According to DFT (r2SCAN), Sr2MgIr3As4 (P-4m2) has a V/N of 20 Å³ per atom.
At the DFT (r2SCAN) level, LaAg4In8 (No. 139) shows a V/N of 23 Å³ per atom.
At the DFT (r2SCAN) level, TaAlGe (No. 43) shows a V/N of 16 Å³ per atom.
According to DFT (r2SCAN), La2Au6Zn (No. 164) has a V/N of 22 Å³ per atom.
At the r2SCAN+rVV10 level, CsRbAuAs (No. 40) shows a V/N of 34 Å³ per atom.
According to DFT (r2SCAN), LaPd8 (I4/mmm) has a V/N of 17 Å³ per atom.
At the DFT (r2SCAN) level, Ba2SrPt7B2 (No. 166) shows a V/N of 18 Å³ per atom.
According to DFT (r2SCAN), CsHF3 (No. 14) has a V/N of 19 Å³ per atom.
According to r2SCAN+rVV10, BaMg2MnSe4 (No. 63) has a V/N of 24 Å³ per atom.
At the DFT (r2SCAN) level, Y6MnGa2 (No. 189) shows a V/N of 27 Å³ per atom.
According to DFT (r2SCAN), Sr2Ni4GeSi (P-3m1) has a V/N of 19 Å³ per atom.
At the DFT (r2SCAN) level, FeNiIrGa (No. 216) shows a V/N of 13 Å³ per atom.